RhSi in Pnma, germanium diffusing interstitially, short axis b, intermediate axis a, long axis c by optB86b-vdW on r2SCAN geometries (remark: not checked against measurements) -> migration energy along [010] 0.96 eV, E$_{m}$ in the (100) plane 1.28 eV, migration barrier in all three dimensions 1.88 eV, dissolution energy of Ge at the rate-limiting saddle point (reference: bulk germanium) 3.74 eV, relative energy of the true interstitial configuration, referenced to the most stable configuration with the atom on a host site 0.96 eV, direct interstitial hopping barrier (no intermediate substitutional configuration) 0.83 eV
diffusion of the pair of substitutional Mn and a vacancy on Si sites in bulk C54 TiSi2 by DFT-r2SCAN (remark: not checked against measurements) -> migration energy barrier 0.90 eV
HfN in Fm-3m, gallium diffusing interstitially by optB86b-vdW on r2SCAN geometries (remark: not checked against measurements; a lower path may be missing) -> migration barrier in all three dimensions 3.40 eV, dissolution energy of Ga at the rate-limiting saddle point (reference: bulk gallium) 11.91 eV, direct interstitial hopping barrier (no intermediate substitutional configuration) 0.59 eV
Ni2Al3 in P-3m1, Hf migration by the vacancy mechanism, starting from Hf on Ni's site and a vacancy of Ni, whose lowest pair has Hf moved to Al's site by optB86b-vdW on r2SCAN geometries (remark: not checked against measurements; an upper bound; activation energies built on it missed their lab check) -> E$_{m}$ in the (001) plane 2.18 eV, upper bound on the barrier to 3D long-range migration, E$_{m}$ 2.38 eV, E$_{saddle}$,max (solute hops) − E$_{min}$ (solute–vacancy pair) 1.64 eV
Si adatom on the Mo/Si-terminated (110) surface of C11b MoSi$_{2}$, ideal bulk termination by DFT-r2SCAN (remark: this method missed its lab check on pure metals' adatoms; this ideal face wouldn't be stable in equilibrium) -> migration barrier along [-110] 0.77 eV, E$_{m}$ (⊥ [-110]) 0.77 eV
diffusion of the interstitial O along the coincidence interface of Si-terminated CoSi2(111) with bcc Ta(110), matched at 5:8 surface cells, rotated by 24.7°, Ta strained by 0.5% and -1.5% by DFT-r2SCAN (remark: this method missed its lab check; an idealized interface) -> migration barrier along [-101] 1.14 eV, migration barrier along [1-21] 1.14 eV, minimum migration barrier over directions, relative to the bulk value -0.01 eV, migration barrier in the easiest direction minus the bulk's, plus the segregation energy -2.87 eV
Ti2N in P42/mnm, Sc migration by the vacancy mechanism, on Ti's site, paired with a vacancy of Ti by PBEsol on r2SCAN geometries (remark: not checked against measurements; activation energies built on it missed their lab check) -> migration barrier in all three dimensions 2.36 eV, E$_{saddle}$,max (solute hops) − E$_{min}$ (solute–vacancy pair) 1.63 eV
Re in P6$_{3}$/mmc, vacancy-mediated lanthanum diffusion, on the Re sublattice, in a pair with one Re vacancy by RPBE on r2SCAN geometries (remark: not checked against measurements) -> migration barrier in all three dimensions 2.49 eV, E$_{saddle}$,max (solute hops) − E$_{min}$ (solute–vacancy pair) 2.49 eV